According to HSE06 with spin–orbit coupling, holes in Ga4SnSb2Se (I-42m) has a Seebeck coefficient at 900 K (doping 1e+18 per cm³) of 118 μV/K, a Seebeck coefficient at 900 K (doping 1e+19 per cm³) of 397 μV/K, a Seebeck coefficient at 900 K (doping 1e+20 per cm³) of 229 μV/K and a Seebeck coefficient at 900 K (doping 1e+21 per cm³) of 102 μV/K.